Computed values

orthorhombic In4AlSb5 (Imm2) by HSE06 → calculated band gap 0.60 eV
monoclinic Al4N3P (Pm) by PBEsol → calculated band gap 0.46 eV
cubic IrPS (P213), +2.4% uniaxial strain parallel to [001] by LDA → calculated band gap 1.75 eV
zhangpeishanite (BaFCl), [001]–[110] shear strain: +2.4% by r2SCAN → calculated band gap 5.93 eV